Calculated properties

formula & space group & system & theory & result \\
\hline
tetragonal LaFeIrSi$_{2}$ & I$\bar{4}$m2, no. 119 & - & DFT-r2SCAN & theoretical E$_{gap}$ 0.00 eV \\
Ca2Zn5Si & Amm2 & (015) surface & DFT-r2SCAN & surface energy γ 0.91 J m-2 \\
MgAs2 & I4122 & - & r2SCAN's bands and phonons, by Fröhlich's formula & Fröhlich α (electron or hole, whichever is larger) with r2SCAN phonons 0.4 \\
tetragonal Li$_{4}$TaO$_{5}$ & I4/m, no. 87 & - & DFT-PBEsol & magnetization M 0.10 μ_B/atom \\
monoclinic MnSb$_{2}$Se$_{4}$ & C2/m, no. 12 & - & r2SCAN+rVV10 & enthalpy of formation -0.47 eV/atom \\
(0001) hexagonal Ti$_{4}$SnC$_{3}$ surface & P6$_{3}$/mmc, no. 194 & - & r2SCAN+rVV10 & surface energy γ 2.23 J m-2 \\
trigonal Ir$_{2}$AlGe$_{2}$ & P$\bar{3}$m1, no. 164 & - & DFT-r2SCAN & enthalpy of formation -0.41 eV/atom \\
(112) tetragonal ScZr$_{2}$Sb surface & P4$_{2}$/mmc, no. 131 & - & r2SCAN+rVV10 & surface energy γ 1.40 J m-2 \\
(112) tetragonal LaNiRhGa$_{2}$ surface & P4/nmm, no. 129 & no spin & DFT-r2SCAN & vacuum work function 3.73 eV \\
O3-NaScO$_{2}$ & - & - & DFT-r2SCAN & volumetric mass density 3.54 g/cm³; signed distance to the hull of all other phases (positive above) -194 meV per atom \\
CaZn2N2 & P-3m1 & - & r2SCAN, without spin-orbit coupling, averaged at 300 K, over all directions & average effective mass of holes 0.72 m0 \\
(100) cubic ZnHfF$_{6}$ surface & Fm$\bar{3}$m, no. 225 & - & r2SCAN+rVV10 & semilocal IP 9.95 eV; semilocal EA 3.20 eV \\